Compound; System; Theory; Remark; Result
β-trisilicon tetranitride; point defect V_Si, charge 0, spin 1, about Cs symmetry, nucleus: N with 3 Si at 1.73 to 1.74 Å, 2.73 Å from the atom with the most spin, mean of 2 alike; DFT-HSE06; -; p-projected spin magnetization within the atom's PAW sphere 0.026 electrons
isolated neutral Be–Xe atom pair; lowest electronic state found; scalar-relativistic r2SCAN; -; "highest occupied molecular orbital energy at a separation of 1.5 Å -3.23 eV; highest occupied molecular orbital energy at a separation of 1.6 Å -2.53 eV; highest occupied molecular orbital energy at a separation of 1.8 Å -3.31 eV; highest occupied molecular orbital energy at a separation of 2 Å -3.52 eV; highest occupied molecular orbital energy at a separation of 2.2 Å -3.85 eV; highest occupied molecular orbital energy at a separation of 2.4 Å -4.21 eV"
hydroxylated α-Al₂O₃(0001) surface with 15.3 bridging OH groups per nm²; "C atom (in C8H10O2Ru; bonded to 3 H and C; one of 2 alike) of the adsorbed product of the step Ru(dmbd)(CO)3 → Ru(dmbd)(CO)2* + CO (dmbd = 2,3-dimethylbutadiene), coverage 0.73 per nm²"; r2SCAN on r2SCAN+rVV10 geometries; the product may have lower forms; "initial-state Bader charge of C (no core hole) -0.01 e; final-state partial charge on C from Bader analysis, including the charge of the core hole -1.09 e; number of electrons gained by the adsorbate on core-hole formation from Bader analysis, which overestimates the charge transfer 0.11"
amorphous In-Ga-Zn oxide (In:Ga:Zn = 10:1:1); O atom (bonded to 3 In and 1 Ga at 1.90 to 2.27 Å), defect-free, quenched sample 3; HSE06 on r2SCAN geometries; "such values missed their lab check; a learned potential made the glass"; ¹⁷O quadrupolar coupling constant C_Q -2.84 MHz
gaseous WF5(NH2); name: amidopentafluorotungsten; ωB97M-V//ωB97X-D3(BJ); -; "cation relaxation energy (E_relaxed − E_neutral geometry) -1.24 eV; E(anion, optimized) − E(anion, neutral geometry) -0.48 eV"
monoclinic hafnium(IV) oxide; point defect Pd_Hf, charge -2; DFT-r2SCAN; such values missed their lab check; "ΔEB(O 1s) relative to the perfect crystal (initial state, mean of 3 atoms 2.0 Å from the defect centre) -0.23 eV; initial-state chemical shift of the oxygen 1s binding energy for one atom 2.1 Å from the centre of the defect, referenced to the perfect lattice 0.03 eV; initial-state O 1s core-level binding-energy shift relative to the perfect crystal (single atom 3.0 Å from the defect center, lower value of the 2 inequivalent sites at that distance) -1.07 eV; O 1s BE shift vs. defect-free bulk in the initial-state approximation (single atom 3.0 Å from the defect centre, higher-valued of 2 environments at this distance) -0.96 eV; initial-state O 1s core-level binding-energy shift relative to the perfect crystal (single atom 3.1 Å from the defect center, lower value of the 2 inequivalent sites at that distance) -1.15 eV; O 1s BE shift vs. defect-free bulk in the initial-state approximation (single atom 3.1 Å from the defect centre, higher-valued of 2 environments at this distance) -0.30 eV"
sinoite (disilicon dinitride oxide); point defect V_Si, net spin 1 μB at charge -1 and 0 μB at charge -2, in a metastable form at charge -2; DFT-r2SCAN; "one charge is never the lowest (negative U); this method missed its lab check"; "(1-/2-) defect level above the top of the valence band 1.88 eV; (1-/2-) defect level below the bottom of the conduction band 3.75 eV"
transition state in the aqueous cleavage of the Si-O bond of Si(CH3)2(OH)-OSiH3 (a cluster model of a low-k organosilicate) by HF with H3O⁺; "3 further explicit waters, etchant at 1 mol/L, its parts already together, direct path with no adduct; at this point: Si-F forms, Si-O breaks and 3 H transfers"; B3LYP-D4/C-PCM; -; "distance between the central Si and the leaving O 1.809 Å; modulus of the imaginary frequency ωi 164 cm⁻¹; length of the forming Si–F bond 2.044 Å; angle θ between the incipient bond and the bond to the leaving group (LG) 174 degrees"
SiHCl₂* → SiHCl* + Cl* on the Si-terminated tetragonal MoSi₂(112) surface; -; RPBE//rev-vdW-DF2; no saddle, as the path falls straight to the products; energy barrier of the proposed pathway from the adsorbed reactant 0.39 eV
the gas-phase ion-pair formation e⁻ + Si(CF3)Cl → SiCl⁺ + CF3⁻ + e⁻; -; B2GP-PLYP-D3(BJ)//ωB97X-D3(BJ); not checked against measurements; thermochemical threshold Eth(0 K) 8.46 eV
reactant complex of the gas-phase reaction MoH2Cp2 + Si(OH)(OSiH3)3 → MoH(OSi(OSiH3)3)Cp2 + H2; "singlet; second reactant: a molecular model of a lone silanol; surface modeled: silica"; r2SCAN-D4//ωB97X-D3(BJ); not checked against measurements; enthalpy minus the summed enthalpies of the isolated reactants, all at 298 K -47.5 kJ mol⁻¹
the gas-phase ion-pair formation e⁻ + AlMe(NEt2) → AlMe⁺ + NEt2⁻ + e⁻; -; r2SCAN-D4//ωB97X-D3(BJ); not checked against measurements; thermochemical threshold Eth(0 K) 9.39 eV
*CH₃NH → *CH₂NH + *H on theta-CuAl₂(001) (Al-terminated); -; rev-vdW-DF2; not checked against measurements; reaction energy E_rxn, non-interacting separate adsorbates 0.04 eV
wurtzite Al₀.₆₇Sc₀.₃₃N(0001) film sandwiched between two Pt(111) electrodes under short-circuit boundary conditions; 8 cation planes thick, ordered alloy with zigzag chains of the rarer cation, fcc Pt strained to fit the film, abrupt single-domain model, with 1/3 N removed and 1/3 O added for each outermost cation at its top interface, at the bottom electrode; spin-polarized r2SCAN+rVV10 on geometries relaxed without spin; "the same calculation in r2SCAN+rVV10 missed its lab check; includes any change in the interface's bonding"; ΔΦB for electrons (P away from electrode − P toward electrode) -0.41 eV
beta-gallium sesquioxide; point defect Ca_Ga, octahedral Ga site, charge -1, no free-carrier scattering, 1e20 defects/cm³; HSE06 (partly with r2SCAN force constants) + T-matrix and Boltzmann transport; "the same calculation in r2SCAN missed its lab check on dopants that give free carriers; the defect's scattering is probably a little low"; "mean defect-induced phonon scattering rate at 1.5 THz 1.2 ns⁻¹; mean defect-induced phonon scattering rate at 2 THz 4.3 ns⁻¹; mean defect-induced phonon scattering rate at 3 THz 23 ns⁻¹; mean defect-induced phonon scattering rate at 4 THz 46 ns⁻¹; mean defect-induced phonon scattering rate at 6 THz 52 ns⁻¹"
Σ15 (5-12)[11-2] symmetric tilt grain boundary in fcc Ir; -; RPBE; not checked against measurements; work of separation of the interface 3.75 J/m^2
non-crystalline In–Ga–Zn oxide with [In]:[Ga]:[Zn] = 1:2:1; "In atom (bonded to 5 O; to 6 O without the defect; 2.95 Å from the defect) at an O vacancy holding one H (charge +1; as H on metal; the missing O was bonded to 1 In, 1 Ga and 1 Zn; nearest metals Ga at 1.7 Å, Zn at 1.9 Å, In at 2.9 Å, Zn at 3.5 Å and Ga at 3.5 Å)"; DFT-r2SCAN; "such values missed their lab check, which had only other elements; a learned potential made the glass; includes a lasting rearrangement of the glass"; "¹¹⁵In NQCC (C_Q) 355 MHz; η (EFG) 0.49"
reaction Ti(CH3CH(CH3)O)4(NH2)* + H* → Ti(CH3CH(CH3)O)3(NH2)* + CH3CH(CH3)OH* on N/Ti-terminated TiN(100); -; RPBE//rev-vdW-DF2; "the saddle is only one stage's, and another may be higher; the barrier may be too low, as DFT didn't follow the whole path; DFT didn't follow the whole path"; activation energy relative to the separately adsorbed reactants 1.03 eV
a-Ta₂O₅ slab with 4.7 surface OH per nm²; reaction O-H* + Ru(acac)2(CO)2 → O-Ru(acac)(CO)2* + Hacac (Ru(acac)2(CO)2 = bis(acetylacetonato)dicarbonylruthenium), 1.27 nm² cell; HSE06-D3(BJ)//r2SCAN+rVV10; "r2SCAN+rVV10 missed its lab check on barriers; crowded by its periodic images; one patch of a glass that a learned potential made; the saddle may be that of another motion; the slab has a lower form"; "ETS − EIS, with the adsorbed state as initial state (IS) 1.29 eV; TS energy relative to separated reactants -0.61 eV"
Al₀.₇₅Sc₀.₂₅N (wurtzite), Lu content 4.17% of cation sites; stress-free, one quasi-random Al34Sc12Lu2N48 cell, single domain; DFT-PBEsol; not checked against measurements; "piezoelectric stress coefficient e33 2.39 C m⁻²; piezoelectric stress coefficient e31 -0.74 C m⁻²; piezoelectric stress coefficient e15 -0.28 C m⁻²; e31,eff of a substrate-clamped thin film -2.18 C m⁻²"
an adlayer of CH2CHCH2 on Si-terminated NiSi2(111); 1.15 nm² cell; rev-vdW-DF2; "not checked against measurements; the surface itself rearranges; a forced packing, past saturation"; "average formation energy per adsorbed species at 8.7 per square nanometre, relative to CH₄ and H₂ in the gas phase 3.30 eV; average formation energy per adsorbed species at 9.5 per square nanometre, relative to CH₄ and H₂ in the gas phase 3.73 eV"
bare Pnma-NiSi(010) (shortest cell edge along b); "surface Ni atom (bonded to 5 Si, and to As of the adsorbate; 0.1 Å below the adsorbate-free surface's top heavy atom) beside reacted AsH3 (split into AsH (on Ni and Si) and 2 × H (on Si)), coverage 0.89 per nm²"; r2SCAN ΔSCF on r2SCAN+rVV10 geometries; "its lab check passed, but had no case like this; the thin slab distorts; the surface is metastable, as it has a lower form; other products may be lower"; "Ni 2p3/2 chemical shift referenced to the substrate's own Ni 2p3/2 line -0.57 eV; initial-state contribution to the substrate-referenced nickel 2p3/2 binding-energy shift -0.50 eV; ΔBE_final(Ni 2p3/2) vs. substrate peak -0.07 eV"
Ti-alloyed polar Pca2₁ Hf₀.₅Zr₀.₅O₂ with Ti on 6.25% of cation sites; (111) film at -1% biaxial strain, one quasi-random Hf15Zr15Ti2O64 cell, uniform polarization reversal with the polar and spacer layers swapping roles; DFT-PBEsol; not checked against measurements; "total energy change on polarization reversal with the dopant configuration frozen -0.2 meV per formula unit; Ps = ΔP/2 along the c axis 57.0 μC/cm2"
MoF₅ adsorbed on the Si-terminated Mo₅Si₃(110) surface; -; optB88-vdW//rev-vdW-DF2; "the same calculation in rev-vdW-DF2 missed its lab check; some starts fell apart, so it may be short-lived"; "E_ads (negative if bound) -2.70 eV; formation energy (reference species: Mo(s), HF(g), H₂(g)) -3.73 eV"